{"formula": "orthorhombic Ba₂Cu₃O₅", "sg": "Immm", "xc": "SevenNet-0 (machine-learned potential)", "volume [Å³/atom]": 14.2}